First-principles data

## Fe₄Sb₄Se₃S [P1, triclinic]
HSE06 results
enthalpy of mixing ΔH_mix from the P21/c end members FeSbSe and FeSbS: 7.378 meV atom⁻¹